Calculated properties

| Compound | Symmetry | Case | Method | Net spin moment of the cell [μB] | Largest spin moment on one atom [μB] |
|---|---|---|---|---|---|
| cubic copper(I) tetracyanoborate (CuBC4N4) | P-43m | Se_N defect, 12.5% Se substitution | HLE17 | 0.998 | 0.572 |